Computed values

an extra Ru atom in amorphous Nb2O5, Fermi level at mid-gap / r2SCAN (remark: not checked against measurements; a learned potential made the glass) / energetically favored charge state: 3 e
Ca interstitial in a-InGaZnO4, EF = Eg/2 above the VBM / PBEsol on r2SCAN geometries (remark: not checked against measurements; a learned potential made the glass) / energetically favored charge state: 2 e
added Mg atom in a-SiCN:H (H content 39 at.%), EF = Eg/2 above the VBM / DD-PBE0 on r2SCAN geometries (remark: not checked against measurements; the glass is a bond-switching model; no lower charge was tried) / energetically favored charge state: 0.00 e
Si (Fd-3m, cubic), Lomer edge dislocation with an K interstitial, Burgers vector 1/2⟨110⟩, line along ⟨110⟩, glide plane (001), core structure: 5/7 ring, one defect per 15.4 Å of line / HSE06 on r2SCAN geometries (remark: not checked against measurements; the crystal between the cell's cores is strongly sheared) / lowest-formation-energy charge state in the dislocation core, EF at midgap: 1 e / most stable charge state in the bulk with the Fermi level at mid-gap: 1 e / (+1/-1) transition level above the bulk valence band maximum for the defect in bulk material: 0.87 eV
added Zn atom in a-SiCN:H (H content 39 at.%), EF = Eg/2 above the VBM / PBEsol on r2SCAN geometries (remark: not checked against measurements; the glass is a bond-switching model; no lower charge was tried) / energetically favored charge state: 0.00 e
Pb interstitial in a-Si3N4, EF = Eg/2 above the VBM / r2SCAN (remark: not checked against measurements; a learned potential made the glass; no lower charge was tried; the guest binds to a flaw of the glass in some cells) / energetically favored charge state: 0.00 e
Be interstitial in a-Al2O3, EF = Eg/2 above the VBM / r2SCAN+rVV10 on r2SCAN geometries (remark: not checked against measurements; a learned potential made the glass) / energetically favored charge state: 2 e
added Y atom in a-SiCN:H (H content 39 at.%), EF = Eg/2 above the VBM / PBEsol on r2SCAN geometries (remark: not checked against measurements; the glass is a bond-switching model) / energetically favored charge state: 1 e
SiC (F-43m, cubic), C vacancy at the Si core of the Lomer edge dislocation, Burgers vector 1/2⟨110⟩, line along ⟨110⟩, glide plane (001), core structure: 5/7 ring, one defect per 12.3 Å of line / HSE06 on r2SCAN geometries (remark: not checked against measurements; the crystal between the cell's cores is strongly sheared) / lowest-formation-energy charge state in the dislocation core, EF at midgap: 2 e / most stable charge state in the bulk with the Fermi level at mid-gap: 2 e / core-site defect level (+2/0) above bulk Ev: 1.43 eV / (+2/+1) transition level above the bulk valence band maximum for the defect in bulk material: 1.75 eV / (+1/0) transition level above the bulk valence band maximum for the defect in bulk material: 1.82 eV
Zn interstitial in a-TiO2, EF = Eg/2 above the VBM / r2SCAN (remark: not checked against measurements; a learned potential made the glass) / energetically favored charge state: 2 e
Ge (Fd-3m, cubic), Ge-site Sn impurity at the 30-degree Shockley partial dislocation, Burgers vector 1/6⟨112⟩, line along ⟨110⟩, glide plane (111), core structure: glide set, with its core atoms paired along the line, one defect per 16.1 Å of line / HSE06 on r2SCAN geometries (remark: not checked against measurements; an electronic state is unsure) / lowest-formation-energy charge state in the dislocation core, EF at midgap: 0.00 e / most stable charge state in the bulk with the Fermi level at mid-gap: 0.00 e
an extra Ge atom in amorphous Al2O3, Fermi level at mid-gap / r2SCAN (remark: not checked against measurements; a learned potential made the glass) / energetically favored charge state: 2 e